DFT results

TiNb₃Zn in #107 by DFT (r2SCAN) -> shear modulus of elasticity 30 GPa, Young's modulus 85 GPa